GGA-PBE predicts that Cd substituting for Ga in PtGa (P213) (1 in 16) has a cell length a of 4.994 angstrom, an average distance from the dopant site to its 7 nearest neighbors of 2.796 angstrom and a volume change per atom of 1.296 %.